Simulation summary

According to ωB97M-V/SMD//B3LYP-D4, the aqueous cleavage of the Ge-O bond of Ge(OH)3-OGe(OH)3 (a cluster model of GeO2) by H2SO4 (3 further explicit waters, etchant at 1 mol/L, its parts already together, associative path) (remark: this method missed its lab check) has an electronic energy of the third intermediate relative to the separated reactants (adduct) of -52.0 kJ/mol, an electronic energy of the fourth transition state relative to the separated reactants (Ge-O breaks) of -42.5 kJ/mol and an electronic energy of the product complex relative to the separated reactants of -50.6 kJ/mol.
At the ωB97M-V/SMD//B3LYP-D4 level, HF-promoted Si–N hydrolysis of the silicon nitride model cluster Si(NH2)3-N(SiH3)2 in water (3 additional explicit water molecules, 1 M etchant, associative mechanism) (remark: this method missed its lab check) shows an electronic energy of the third intermediate relative to the separated reactants (adduct) of -136.5 kJ/mol, an electronic energy of the fourth transition state relative to the separated reactants (Si-O forms) of -82.0 kJ/mol, an electronic energy of the fourth intermediate relative to the separated reactants (adduct) of -93.3 kJ/mol, an electronic energy of the fifth transition state relative to the separated reactants (2 H transfers) of -77.7 kJ/mol, an electronic energy of the fifth intermediate relative to the separated reactants (adduct) of -165.3 kJ/mol and an electronic energy of the sixth transition state relative to the separated reactants (2 H transfers) of -78.0 kJ/mol.
According to ωB97M-V/SMD//B3LYP-D4, the aqueous cleavage of the Si-O bond of SiF2-O in the ring SiF2O(SiH2O)3 (a cluster model of SiO2) by F⁻ (3 further explicit waters, etchant at 1 mol/L, associative path) (remark: this method missed its lab check) has an electronic energy of the third intermediate relative to the separated reactants (adduct) of -74.4 kJ/mol, an electronic energy of the fourth transition state relative to the separated reactants (Si-O breaks) of -64.1 kJ/mol and an electronic energy of the product complex relative to the separated reactants of -90.6 kJ/mol.
According to ωB97M-V/SMD//B3LYP-D4, the aluminum silicate model compound Si(OH)3-OAl(OH)2(H2O) undergoing Si–O cleavage by HF in aqueous medium (3 additional explicit water molecules, 1 M etchant, associative mechanism) (remark: this method missed its lab check; includes the metal's uptake of water; the metal may hold too few waters; forms with a further bridge, which can be much lower, were left out) has an electronic energy of the third intermediate relative to the separated reactants (adduct) of -50.7 kJ/mol, an electronic energy of the fourth transition state relative to the separated reactants (2 H transfers) of -36.3 kJ/mol, an electronic energy of the fourth intermediate relative to the separated reactants (adduct) of -71.6 kJ/mol, an electronic energy of the fifth transition state relative to the separated reactants (Si-O breaks) of -54.9 kJ/mol and an electronic energy of the product complex relative to the separated reactants of -77.0 kJ/mol.